[AuI(H₂O)] in aqueous solution, linear, singlet / ωB97M-V/SMD//B3LYP-D4 with no outer waters / gold–iodine Wiberg bond order (WBO): 0.63 / WBI for the Au–O_water bond: 0.22